DFT results

When an N atom (bonded to 2 C and Zr, and to Ru of the surface; one of 3 alike) of intact adsorbed ZrCp(NMe2)3 on uncovered (0001) face of ruthenium (coverage = 0.99/nm2) is calculated with r2SCAN+rVV10, the d_N-C is 1.46 Å, the d_N-Zr is 2.20 Å, the distance from adsorbate N to the bonded surface Ru atom is 2.20 Å and the height above the topmost non-hydrogen atom of the adsorbate-free surface is 2.3 Å.
We ran HSE06 on a Co interstitial defect (Co_i) in monoclinic HfO2 (space group No. 14) (charge +1, spin 1, about Ci symmetry, nucleus: Hf with 7 O at 2.08 to 2.26 Å and 1 Co at 2.48 Å, 2.48 Å from the atom with the most spin, mean of 2 alike) and found that its net spin within the atom's Voronoi cell is -0.026 electrons, its p-projected spin magnetization within the atom's PAW sphere is -0.001 electrons and its integrated d spin density inside the atomic PAW sphere is -0.024 electrons.